r2SCAN+D4 run on N4S4F4 [P-421c] finished: atomic volume = 14.5 A^3/atom
PBE+D3 run on Si(NH3)H3I [P21/m] finished: D_calc = 2.44 g cm⁻³
HSE06 run on rhombohedral BiFeO3 [R3c] finished: theoretical VBM–CBM gap = 3.56 eV
PBE run on Fe3Sn2F13 [C2] finished: theoretical VBM–CBM gap = 0.00 eV